Simulation summary

Within r²SCAN, Y7Te [Cmcm] is found to have a principal EFG component V_zz at the Te site of -13.7 ×10²¹ V/m² and an EFG asymmetry (Te) of 0.34.

Within r²SCAN, Ir5Ni [Cmmm] is found to have a principal EFG component V_zz at the Ni site of -0.83 ×10²¹ V/m², an EFG asymmetry (Ni) of 0.18, a Ni quadrupolar coupling magnitude of 3.24 MHz and a maximum nickel nuclear quadrupole resonance (NQR) frequency of 1.63 MHz.

Within r²SCAN, Fe5MnW2B2 [P4/mbm] is found to have a principal EFG component V_zz at the B site of -0.43 ×10²¹ V/m², an EFG asymmetry (B) of 0.39, a B quadrupolar coupling magnitude of 0.423 MHz and a maximum boron nuclear quadrupole resonance (NQR) frequency of 0.217 MHz.

Ra2CmMoO6 [I4/mmm] was studied in r²SCAN+U, where its principal EFG component V_zz at the Ra site equals -8.41 ×10²¹ V/m², its EFG asymmetry (Ra) equals 0.00, its principal EFG component V_zz at the Mo site equals 6.00 ×10²¹ V/m², its EFG asymmetry (Mo) equals 0.00, its Mo quadrupolar coupling magnitude equals 3.19 MHz and its maximum molybdenum nuclear quadrupole resonance (NQR) frequency equals 0.957 MHz.